Calculations on an aluminum atom occupying a hafnium lattice site neighboring a nitrogen atom occupying an oxygen lattice site in orthorhombic HfO2 (hafnium oxide) (Pca21) (charge -1, spin 1/2, on the O site with 3 Hf at a mean 2.10 Å, about C1 symmetry, nucleus: N with 1 Al at 1.97 Å and 2 Hf at 2.22 to 2.23 Å, part of the defect and with the most spin) with HSE06 hybrid DFT (remark: the electron may be partly the host's own) yield a smallest-magnitude principal value of the ¹⁴N hyperfine tensor of -15.0 MHz, a ¹⁴N A-tensor eigenvalue of intermediate magnitude of -15.6 MHz, a largest-magnitude principal value of the ¹⁴N hyperfine tensor of 98.5 MHz and a core-polarization contribution to the ¹⁴N isotropic hyperfine coupling constant of -38.5 MHz.
Calculations on a boron atom occupying an aluminum lattice site neighboring a nitrogen interstitial in 2H-AlN (charge +2, spin 1/2, about Cs symmetry, nucleus: N with 1 N at 1.41 Å and 3 Al at 1.94 to 2.21 Å, 1.41 Å from the atom with the most spin) with HSE06 hybrid DFT yield a smallest-magnitude principal value of the ¹⁴N hyperfine tensor of -4.99 MHz, a ¹⁴N A-tensor eigenvalue of intermediate magnitude of -5.78 MHz, a largest-magnitude principal value of the ¹⁴N hyperfine tensor of 17.0 MHz and a core-polarization contribution to the ¹⁴N isotropic hyperfine coupling constant of -6.17 MHz.
Calculations on a calcium atom occupying a gallium lattice site neighboring a magnesium atom occupying a gallium lattice site in wurtzite GaN (charge -1, spin 1/2, about Cs symmetry, nucleus: N with 2 Ga at 1.93 Å, 1 Mg at 2.09 Å and 1 Ca at 2.23 Å, with the most spin) with HSE06 hybrid DFT yield a smallest-magnitude principal value of the ¹⁴N hyperfine tensor of -11.9 MHz, a ¹⁴N A-tensor eigenvalue of intermediate magnitude of -12.1 MHz, a largest-magnitude principal value of the ¹⁴N hyperfine tensor of 99.7 MHz and a core-polarization contribution to the ¹⁴N isotropic hyperfine coupling constant of -37.6 MHz.
Calculations on the silver interstitial in beta-Si3N4 (P63/m) (charge -2, spin 1/2, about Cs symmetry, nucleus: N with 3 Si at 1.73 to 1.77 Å, 3.38 Å from the atom with the most spin, mean of 2 alike) with HSE06 hybrid DFT (remark: this charge is never the stable one) yield a smallest-magnitude principal value of the ¹⁴N hyperfine tensor of 7.03 MHz, a ¹⁴N A-tensor eigenvalue of intermediate magnitude of 7.11 MHz, a largest-magnitude principal value of the ¹⁴N hyperfine tensor of 10.7 MHz and a core-polarization contribution to the ¹⁴N isotropic hyperfine coupling constant of -1.02 MHz.
Calculations on a carbon atom occupying a boron lattice site neighboring a magnesium atom occupying a boron lattice site in h-BN (P63/mmc) (at the measured lattice, charge +1, spin 1/2, about C1 symmetry, nucleus: N with 3 B at 1.45 to 1.46 Å, 2.41 Å from the atom with the most spin) with HSE06 hybrid DFT yield a smallest-magnitude principal value of the ¹⁴N hyperfine tensor of 4.95 MHz, a ¹⁴N A-tensor eigenvalue of intermediate magnitude of 5.11 MHz, a largest-magnitude principal value of the ¹⁴N hyperfine tensor of 12.1 MHz and a core-polarization contribution to the ¹⁴N isotropic hyperfine coupling constant of -2.14 MHz.
Calculations on a germanium atom occupying an aluminum lattice site neighboring a nitrogen atom occupying an oxygen lattice site in alpha-Al2O3 (charge -1, spin 1/2, about C1 symmetry, nucleus: N with 1 Ge at 1.79 Å and 3 Al at 1.84 to 1.93 Å, part of the defect, 1.79 Å from the atom with the most spin) with HSE06 hybrid DFT (remark: this charge is never the stable one) yield a smallest-magnitude principal value of the ¹⁴N hyperfine tensor of 21.5 MHz, a ¹⁴N A-tensor eigenvalue of intermediate magnitude of 21.6 MHz, a largest-magnitude principal value of the ¹⁴N hyperfine tensor of 38.5 MHz and a core-polarization contribution to the ¹⁴N isotropic hyperfine coupling constant of -4.93 MHz.
With HSE06 hybrid DFT, we obtain for a nitrogen atom occupying an oxygen lattice site neighboring a titanium atom occupying a hafnium lattice site in zircon-type HfSiO4 (charge 0, spin 1/2, about Cs symmetry, nucleus: N with 1 Si at 1.73 Å, 1 Ti at 2.06 Å and 1 Hf at 2.31 Å, part of the defect and with the most spin) a smallest-magnitude principal value of the ¹⁴N hyperfine tensor of -11.5 MHz, a ¹⁴N A-tensor eigenvalue of intermediate magnitude of -13.2 MHz, a largest-magnitude principal value of the ¹⁴N hyperfine tensor of 103 MHz and a core-polarization contribution to the ¹⁴N isotropic hyperfine coupling constant of -39.4 MHz.
Calculations on a nitrogen atom occupying an oxygen lattice site neighboring a phosphorus atom occupying a silicon lattice site in tetragonal ZrSiO4 (I41/amd) (charge +1, spin 1/2, about Cs symmetry, nucleus: N with 1 P at 1.63 Å and 2 Zr at 2.26 to 2.33 Å, part of the defect and with the most spin) with HSE06 hybrid DFT yield a smallest-magnitude principal value of the ¹⁴N hyperfine tensor of -13.1 MHz, a ¹⁴N A-tensor eigenvalue of intermediate magnitude of -14.7 MHz, a largest-magnitude principal value of the ¹⁴N hyperfine tensor of 102 MHz and a core-polarization contribution to the ¹⁴N isotropic hyperfine coupling constant of -38.4 MHz.
Calculations on nitrogen at a substitutional site neighboring sulfur at a substitutional site in Si-I (charge 0, spin 1/2, about C3v symmetry, nucleus: N with 3 Si at 1.83 Å, part of the defect, 4.48 Å from the atom with the most spin) with HSE06 hybrid DFT (remark: the cell is far too small for this state; sensitive to the k-mesh) yield a smallest-magnitude principal value of the ¹⁴N hyperfine tensor of 22.2 MHz, a ¹⁴N A-tensor eigenvalue of intermediate magnitude of 22.2 MHz, a largest-magnitude principal value of the ¹⁴N hyperfine tensor of 23.2 MHz and a core-polarization contribution to the ¹⁴N isotropic hyperfine coupling constant of 0.36 MHz.
Calculations on a hafnium atom occupying an yttrium lattice site neighboring a nitrogen atom occupying an oxygen lattice site in C-type Y2O3 (charge +1, spin 1/2, on the Y site with 6 O at a mean 2.28 Å, about C1 symmetry, nucleus: N with 1 Hf at 2.14 Å and 3 Y at 2.40 to 2.50 Å, part of the defect and with the most spin) with HSE06 hybrid DFT yield a smallest-magnitude principal value of the ¹⁴N hyperfine tensor of -19.1 MHz, a ¹⁴N A-tensor eigenvalue of intermediate magnitude of -20.4 MHz, a largest-magnitude principal value of the ¹⁴N hyperfine tensor of 88.5 MHz and a core-polarization contribution to the ¹⁴N isotropic hyperfine coupling constant of -37.0 MHz.